single Ti adatom on monolayer MoTe₂ by rev-vdW-DF2 (remark: the same calculation in r2SCAN+rVV10 missed its lab check on metal adatoms; a closer site of lower spin may have been missed) => adsorption energy referenced to the isolated gas-phase atom (negative if bound) -2.021 eV
adsorbed Mo monomer on a pseudomorphic Rh double layer on Cu(111) by RPBE (remark: the same calculation in r2SCAN+rVV10 missed its lab check on metal adatoms; the adatom is metastable, as it's lower once it enters or rearranges the surface; the adatom is partly embedded, or the surface buckles under it; probably depends on the cell's size; the added element's arrangement is assumed) => adsorption energy referenced to the isolated gas-phase atom (negative if bound) -4.042 eV